Simulation summary

| Compound | Functional | Remark | Harmonic heat capacity at 100 K [J/(g K)] | Harmonic heat capacity at 150 K [J/(g K)] | Harmonic heat capacity at 200 K [J/(g K)] | Harmonic heat capacity at 250 K [J/(g K)] | Harmonic heat capacity at 300 K [J/(g K)] | Harmonic heat capacity at 400 K [J/(g K)] |
|---|---|---|---|---|---|---|---|---|
| Zn0.66Ga0.34Ox glass | r2SCAN+rVV10 | a learned potential made the glass | 0.231 | 0.327 | 0.401 | 0.455 | 0.494 | 0.544 |